| formula | space group | case | method | remark | result |
|---|---|---|---|---|---|
| HfPdSi4 | Amm2 | at 4 GPa | GGA-PBE | - | lattice parameter along the a axis 3.566 Å; lattice parameter b 3.977 Å; c 12.77 Å; density ρ 7.287 g/cm³; nearest-neighbor distance averaged over all atoms 2.563 Å; mean distance between the palladium site and the 10 closest atoms 2.713 Å |
| Cs4SnPI3 | P-6m2 | +1% uniaxial strain along [0001] | GGA-PBE | - | uniaxial stress (tension positive) 0.455 GPa |
| BiSSbTe2 | - | isolated sheet | LDA | - | theoretical band-gap energy 0.76 eV |
| Al2GaInO6 | No. 146 | (0001) in-plane biaxial strain of +2% | BLYP+D3(BJ) | - | orientationally averaged electronic relative permittivity ε_r,∞ 4.084; directionally averaged long-wavelength refractive index 2.021; optical birefringence (extraordinary minus ordinary) -0.067 |
| AuSbSn2 | No. 164 | - | GGA-PBE | without LO-TO splitting | highest optical phonon frequency at Γ 115 cm⁻¹ |
| TiVO4 | P-421m | +1% uniaxial strain along [110] | PET-OMat-S (machine-learned potential) | - | volume per atom 10.6 Å^3/atom |
| Mo3S5Se3W | No. 6 | +2% [010] uniaxial strain | PET-OMat-S+D3(BJ) (machine-learned potential) | - | E(ε) − E(0) 4.058 meV/atom; uniaxial stress (tension positive) 3.441 GPa |
| Pb2ZrHfO6 | R3m | +1.6% uniaxial strain along [0001] | HSE06@PBE | - | theoretical band-gap energy 4.14 eV |